Computed values

Calculations on RbSrCl3 (Pnma) with r2SCAN+rVV10 yield an rms displacement u_rms of Cl along [100] at T = 298 K of 0.187 Å, a b-axis RMS displacement of Cl at 298 K of 0.206 Å and an rms displacement of Cl along c at 298 K of 0.201 Å.
Calculations on FeGe(BO₃)₂ (P-1) with r2SCAN+U yield an rms displacement u_rms of B along [100] at T = 298 K of 0.060 Å, a b-axis RMS displacement of B at 298 K of 0.061 Å, an rms displacement of B along c at 298 K of 0.070 Å, an rms displacement u_rms of O along [100] at T = 298 K of 0.063 Å, a b-axis RMS displacement of O at 298 K of 0.064 Å and an rms displacement of O along c at 298 K of 0.076 Å.
With r2SCAN+rVV10, we obtain for Ca3SbP (Pmmn) an rms displacement u_rms of P along [100] at T = 298 K of 0.093 Å, a b-axis RMS displacement of P at 298 K of 0.090 Å and an rms displacement of P along c at 298 K of 0.093 Å.
With DFT (r2SCAN), we obtain for BaSrNF (R3m) an rms displacement of Ba along c at 298 K of 0.099 Å, an rms thermal displacement of Ba atoms normal to the c axis at 298 K of 0.098 Å, an rms displacement of Sr along c at 298 K of 0.096 Å, an rms thermal displacement of Sr atoms normal to the c axis at 298 K of 0.097 Å, an rms displacement of N along c at 298 K of 0.112 Å and an rms thermal displacement of N atoms normal to the c axis at 298 K of 0.103 Å.
With r2SCAN+rVV10, we obtain for Mn₂VSe₆ (C2/m) an rms displacement u_rms of Se along [100] at T = 298 K of 0.110 Å, a b-axis RMS displacement of Se at 298 K of 0.093 Å and an rms displacement of Se along c at 298 K of 0.108 Å.
With r2SCAN+U, we obtain for NaFe(SeO₄)₂ (C2/m) an rms displacement u_rms of Se along [100] at T = 298 K of 0.094 Å, a b-axis RMS displacement of Se at 298 K of 0.076 Å, an rms displacement of Se along c at 298 K of 0.091 Å, an rms displacement u_rms of O along [100] at T = 298 K of 0.126 Å, a b-axis RMS displacement of O at 298 K of 0.121 Å and an rms displacement of O along c at 298 K of 0.116 Å.
Calculations on LaMg₂Pd (Cmcm) with DFT (r2SCAN) yield an rms displacement u_rms of Pd along [100] at T = 298 K of 0.104 Å, a b-axis RMS displacement of Pd at 298 K of 0.114 Å and an rms displacement of Pd along c at 298 K of 0.104 Å.
Calculations on Ba3CoRu2O9 (Cmcm) with r2SCAN+U yield an rms displacement u_rms of Ba along [100] at T = 298 K of 0.081 Å, a b-axis RMS displacement of Ba at 298 K of 0.081 Å, an rms displacement of Ba along c at 298 K of 0.089 Å, an rms displacement u_rms of Co along [100] at T = 298 K of 0.070 Å, a b-axis RMS displacement of Co at 298 K of 0.069 Å and an rms displacement of Co along c at 298 K of 0.071 Å.
Calculations on MgFeF6 (P-1) with r2SCAN+U yield an rms displacement u_rms of F along [100] at T = 298 K of 0.118 Å, a b-axis RMS displacement of F at 298 K of 0.123 Å and an rms displacement of F along c at 298 K of 0.120 Å.
With r2SCAN+rVV10, we obtain for Sr₂SiTe₂Se₂ (P2₁/m) an rms displacement u_rms of Sr along [100] at T = 298 K of 0.128 Å, a b-axis RMS displacement of Sr at 298 K of 0.148 Å, an rms displacement of Sr along c at 298 K of 0.107 Å, an rms displacement u_rms of Si along [100] at T = 298 K of 0.104 Å, a b-axis RMS displacement of Si at 298 K of 0.105 Å and an rms displacement of Si along c at 298 K of 0.106 Å.
Calculations on Sc2SiS (R-3m) with DFT (r2SCAN) yield an rms displacement of Sc along c at 298 K of 0.081 Å, an rms thermal displacement of Sc atoms normal to the c axis at 298 K of 0.080 Å, an rms displacement of Si along c at 298 K of 0.072 Å, an rms thermal displacement of Si atoms normal to the c axis at 298 K of 0.082 Å, an rms displacement of S along c at 298 K of 0.076 Å and an rms thermal displacement of S atoms normal to the c axis at 298 K of 0.076 Å.
Calculations on HfTiS₆ (Pm) with r2SCAN+rVV10 yield an rms displacement u_rms of Hf along [100] at T = 298 K of 0.085 Å, a b-axis RMS displacement of Hf at 298 K of 0.063 Å, an rms displacement of Hf along c at 298 K of 0.083 Å, an rms displacement u_rms of Ti along [100] at T = 298 K of 0.092 Å, a b-axis RMS displacement of Ti at 298 K of 0.069 Å and an rms displacement of Ti along c at 298 K of 0.085 Å.
With DFT (r2SCAN), we obtain for sphene (CaTiSiO₅) (C2/c) an rms displacement u_rms of Si along [100] at T = 298 K of 0.058 Å, a b-axis RMS displacement of Si at 298 K of 0.057 Å, an rms displacement of Si along c at 298 K of 0.065 Å, an rms displacement u_rms of O along [100] at T = 298 K of 0.081 Å, a b-axis RMS displacement of O at 298 K of 0.075 Å and an rms displacement of O along c at 298 K of 0.084 Å.
With r2SCAN+rVV10, we obtain for Rb₂SnSbH (P2₁/m) an rms displacement u_rms of Rb along [100] at T = 298 K of 0.173 Å, a b-axis RMS displacement of Rb at 298 K of 0.169 Å, an rms displacement of Rb along c at 298 K of 0.182 Å, an rms displacement u_rms of Sn along [100] at T = 298 K of 0.153 Å, a b-axis RMS displacement of Sn at 298 K of 0.151 Å and an rms displacement of Sn along c at 298 K of 0.152 Å.
With DFT (r2SCAN), we obtain for K₃(CO₃)F (R-3c) an rms displacement of K along c at 298 K of 0.148 Å, an rms thermal displacement of K atoms normal to the c axis at 298 K of 0.138 Å, an rms displacement of C along c at 298 K of 0.116 Å, an rms thermal displacement of C atoms normal to the c axis at 298 K of 0.124 Å, an rms displacement of O along c at 298 K of 0.189 Å and an rms thermal displacement of O atoms normal to the c axis at 298 K of 0.134 Å.
Calculations on La₃HfSb₅ (P6₃/mcm) with r2SCAN+rVV10 yield an rms displacement of La along c at 298 K of 0.086 Å, an rms thermal displacement of La atoms normal to the c axis at 298 K of 0.092 Å, an rms displacement of Hf along c at 298 K of 0.076 Å, an rms thermal displacement of Hf atoms normal to the c axis at 298 K of 0.081 Å, an rms displacement of Sb along c at 298 K of 0.088 Å and an rms thermal displacement of Sb atoms normal to the c axis at 298 K of 0.087 Å.
Calculations on YScO3 (P63cm) with DFT (r2SCAN) yield an rms displacement of Y along c at 298 K of 0.071 Å, an rms thermal displacement of Y atoms normal to the c axis at 298 K of 0.060 Å, an rms displacement of Sc along c at 298 K of 0.060 Å, an rms thermal displacement of Sc atoms normal to the c axis at 298 K of 0.064 Å, an rms displacement of O along c at 298 K of 0.074 Å and an rms thermal displacement of O atoms normal to the c axis at 298 K of 0.074 Å.
With DFT (r2SCAN), we obtain for U2SiO8·2H2O (Fddd) an rms displacement u_rms of U along [100] at T = 298 K of 0.094 Å, a b-axis RMS displacement of U at 298 K of 0.084 Å, an rms displacement of U along c at 298 K of 0.079 Å, an rms displacement u_rms of H along [100] at T = 298 K of 0.259 Å, a b-axis RMS displacement of H at 298 K of 0.228 Å and an rms displacement of H along c at 298 K of 0.193 Å.
With r2SCAN+U, we obtain for Co3(C2O4)(SeO3)2 (C2/m) an rms displacement u_rms of Se along [100] at T = 298 K of 0.080 Å, a b-axis RMS displacement of Se at 298 K of 0.101 Å, an rms displacement of Se along c at 298 K of 0.084 Å, an rms displacement u_rms of O along [100] at T = 298 K of 0.091 Å, a b-axis RMS displacement of O at 298 K of 0.120 Å and an rms displacement of O along c at 298 K of 0.106 Å.
With DFT (r2SCAN), we obtain for La2MgRhO6 (P21/c) an rms displacement u_rms of La along [100] at T = 298 K of 0.074 Å, a b-axis RMS displacement of La at 298 K of 0.075 Å, an rms displacement of La along c at 298 K of 0.072 Å, an rms displacement u_rms of Mg along [100] at T = 298 K of 0.068 Å, a b-axis RMS displacement of Mg at 298 K of 0.068 Å and an rms displacement of Mg along c at 298 K of 0.066 Å.
With DFT (r2SCAN), we obtain for KYCu₂O₄ (P4/mmm) an rms displacement of O along c at 298 K of 0.103 Å and an rms thermal displacement of O atoms normal to the c axis at 298 K of 0.073 Å.
Calculations on Ag₃VSe₃S (R3m) with r2SCAN+rVV10 yield an rms displacement of Ag along c at 298 K of 0.197 Å, an rms thermal displacement of Ag atoms normal to the c axis at 298 K of 0.200 Å, an rms displacement of V along c at 298 K of 0.122 Å, an rms thermal displacement of V atoms normal to the c axis at 298 K of 0.125 Å, an rms displacement of Se along c at 298 K of 0.166 Å and an rms thermal displacement of Se atoms normal to the c axis at 298 K of 0.161 Å.
With DFT (r2SCAN), we obtain for Ru₅Si₃ (Pbam) an rms displacement u_rms of Ru along [100] at T = 298 K of 0.062 Å, a b-axis RMS displacement of Ru at 298 K of 0.064 Å, an rms displacement of Ru along c at 298 K of 0.064 Å, an rms displacement u_rms of Si along [100] at T = 298 K of 0.090 Å, a b-axis RMS displacement of Si at 298 K of 0.077 Å and an rms displacement of Si along c at 298 K of 0.065 Å.
Calculations on Fe6O7F5 (C2) with r2SCAN+U yield an rms displacement u_rms of Fe along [100] at T = 298 K of 0.072 Å, a b-axis RMS displacement of Fe at 298 K of 0.067 Å, an rms displacement of Fe along c at 298 K of 0.078 Å, an rms displacement u_rms of O along [100] at T = 298 K of 0.086 Å, a b-axis RMS displacement of O at 298 K of 0.075 Å and an rms displacement of O along c at 298 K of 0.091 Å.
Calculations on CaZr(BO3)2 (R-3) with DFT (r2SCAN) yield an rms displacement of O along c at 298 K of 0.100 Å and an rms thermal displacement of O atoms normal to the c axis at 298 K of 0.082 Å.
Calculations on MgMnGe₂O₆ (C2/c) with r2SCAN+U yield an rms displacement u_rms of Ge along [100] at T = 298 K of 0.062 Å, a b-axis RMS displacement of Ge at 298 K of 0.068 Å, an rms displacement of Ge along c at 298 K of 0.065 Å, an rms displacement u_rms of O along [100] at T = 298 K of 0.081 Å, a b-axis RMS displacement of O at 298 K of 0.082 Å and an rms displacement of O along c at 298 K of 0.078 Å.
With DFT (r2SCAN), we obtain for Cs₃B₆H₁₂S₄Br (P6₃mc) an rms displacement of S along c at 298 K of 0.144 Å, an rms thermal displacement of S atoms normal to the c axis at 298 K of 0.148 Å, an rms displacement of Br along c at 298 K of 0.161 Å and an rms thermal displacement of Br atoms normal to the c axis at 298 K of 0.174 Å.
With r2SCAN+U, we obtain for Nb₉MoO₂₅ (C2) an rms displacement u_rms of Nb along [100] at T = 298 K of 0.070 Å, a b-axis RMS displacement of Nb at 298 K of 0.062 Å, an rms displacement of Nb along c at 298 K of 0.071 Å, an rms displacement u_rms of Mo along [100] at T = 298 K of 0.063 Å, a b-axis RMS displacement of Mo at 298 K of 0.081 Å and an rms displacement of Mo along c at 298 K of 0.064 Å.
Calculations on AgMgGaSe₃ (Cm) with r2SCAN+rVV10 yield an rms displacement u_rms of Ag along [100] at T = 298 K of 0.179 Å, a b-axis RMS displacement of Ag at 298 K of 0.212 Å, an rms displacement of Ag along c at 298 K of 0.172 Å, an rms displacement u_rms of Mg along [100] at T = 298 K of 0.136 Å, a b-axis RMS displacement of Mg at 298 K of 0.137 Å and an rms displacement of Mg along c at 298 K of 0.135 Å.
With r2SCAN+U, we obtain for Ti₄V₂O₉ (Cc) an rms displacement u_rms of O along [100] at T = 298 K of 0.071 Å, a b-axis RMS displacement of O at 298 K of 0.073 Å and an rms displacement of O along c at 298 K of 0.074 Å.
With DFT (r2SCAN), we obtain for In₂(HPO₃)₃ (P6₃/m) an rms displacement of In along c at 298 K of 0.081 Å, an rms thermal displacement of In atoms normal to the c axis at 298 K of 0.122 Å, an rms displacement of H along c at 298 K of 0.190 Å, an rms thermal displacement of H atoms normal to the c axis at 298 K of 0.177 Å, an rms displacement of P along c at 298 K of 0.102 Å and an rms thermal displacement of P atoms normal to the c axis at 298 K of 0.108 Å.
Calculations on K5CuPoO2 (P4/mmm) with r2SCAN+rVV10 yield an rms displacement of K along c at 298 K of 0.157 Å, an rms thermal displacement of K atoms normal to the c axis at 298 K of 0.150 Å, an rms displacement of Cu along c at 298 K of 0.112 Å, an rms thermal displacement of Cu atoms normal to the c axis at 298 K of 0.118 Å, an rms displacement of Po along c at 298 K of 0.138 Å and an rms thermal displacement of Po atoms normal to the c axis at 298 K of 0.132 Å.